{"formula": "an O vacancy holding one H in amorphous In-Mg oxide (In:Mg = 5:1)", "case": "mean over sites", "xc": "r2SCAN", "remark": "a learned potential made the glass; not checked against measurements; the RPA puts such levels lower in energy; only 6 of 12 sites gave a value; leaves out sites that trap nothing, so probably too deep for the whole film; some of its traps are shallow in r2SCAN, and may ionise in a larger cell", "transition level below conduction band (+1/-1) [eV]": -1.19, "transition level below conduction band (+1/-1, after any downhill hop at each charge) [eV]": -1.25}
{"formula": "the reaction CH3OH* → CH2OH* + H* on Rh(211) precovered with 1.7 (MeCp) per nm²", "case": "1.78 nm² cell", "xc": "rev-vdW-DF2", "remark": "this method missed its lab check on clean surfaces' barriers; the layer has a lower arrangement that the search missed; any barrier to entering the layer is left out", "energy of the transition state relative to the gas-phase reactant [eV]": -0.26}
{"formula": "amorphous In-Ga oxide (In:Ga = 2:1)", "case": "Ga atom (bonded to 4 O; 3.74 Å from the defect) at interstitial H (charge +1; as a hydroxyl; nearest metals In at 2.6 Å, Ga at 2.6 Å, In at 2.7 Å, In at 2.8 Å and In at 3.5 Å)", "xc": "r2SCAN", "remark": "not checked against measurements; a learned potential made the glass; without the cell's charged background, about 0.2 eV higher per unit of positive charge; with the core hole its sign may differ", "initial-state Ga 1s binding-energy shift (relative to its element's mean in the defect-free film) [eV]": -0.39, "initial-state Ga 1s binding-energy shift (relative to the same atom without the defect) [eV]": -0.03}
{"formula": "amorphous InGaZnO4 (cooled at 3 K/ps)", "case": "Ga atom (neighbours O at 1.77, 1.78 and 1.78 Å; nearest metal Ga at 3.05 Å; 2.4 Å from the defect) at an O vacancy (charge +2; the missing O was bonded to 1 In, 1 Ga and 1 Zn; nearest metals In at 2.1 Å, Ga at 2.4 Å, Zn at 2.7 Å, Ga at 3.6 Å and Ga at 3.7 Å)", "xc": "HSE06 on r²SCAN geometries", "remark": "such values missed their lab check; a learned potential made the glass; includes a lasting rearrangement of the glass", "quadrupole coupling C_Q of ⁷¹Ga [MHz]": 63.2, "field-gradient asymmetry η": 0.14}
{"formula": "H transfer from adsorbed Si2H6 to the surface, leaving adsorbed SiH3SiH2, on Si-terminated C54-TiSi2(111) already bearing 10.3 CH3 per square nanometer", "case": "1.36 nm² of surface per periodic cell", "xc": "harmonic transition-state theory on rev-vdW-DF2", "remark": "this method missed its lab check on clean surfaces' barriers; the layer has a lower arrangement that the search missed; the surface itself rearranges; counts from the reactant's rearranged layer; may include a further rebuilding of the surface; the barrier may be too low, as DFT didn't follow the whole path", "log10 of the reaction probability per collision from the gas (300 °C, if the layer doesn't block it)": -20.8}
{"formula": "monoclinic ZrO2", "sg": "P21/c", "case": "Sr on Zr's site next to a vacancy of O, charge -1, spin 1/2, on the O site with 3 Zr at a mean 2.09 Å, about C1 symmetry, nucleus: Sr with 6 O at 2.29 to 2.53 Å, part of the defect, 3.78 Å from the atom with the most spin", "xc": "PBEsol on HSE06 geometries", "quadrupole coupling eQVzz/h of ⁸⁷Sr [MHz]": 92.5, "net spin on the atom (in its Voronoi cell) [electrons]": 0.143}
{"formula": "bare rutile TiO2(110)", "case": "ordered monolayer of the carboxylic acid C5H10O2 (R-COOH → RCOO* + H*, R = butyl, H* on a surface anion)", "xc": "BEEF-vdW on rev-vdW-DF2 geometries", "remark": "not checked against measurements; sensitive to the slab's thickness; a small difference, which magnifies errors; at one density or more, not every molecule is bonded to the surface; at one density or more, protons moved, so the layer isn't quite the equation's product", "reaction energy per added molecule (on going from 3.49 to 5.23 per nm², negative if favourable) [eV]": -0.7}
{"formula": "diamond-cubic germanium", "sg": "Fd-3m", "case": "Y substitutional (Y_{Ge}), at the measured lattice, charge 0, spin 1/2, about C3v symmetry, nucleus: Y with 10 Ge at 2.69 to 3.58 Å, part of the defect, 3.58 Å from the atom with the most spin", "xc": "PBEsol on HSE06 geometries", "remark": "this charge is never the stable one; probably depends on the cell's size; sensitive to the k-mesh; the isotropic part lacks core polarization", "isotropic ⁸⁹Y hyperfine coupling a [MHz]": -34.8, "axial ⁸⁹Y hyperfine coupling b (A∥ = a + 2b) [MHz]": -0.77}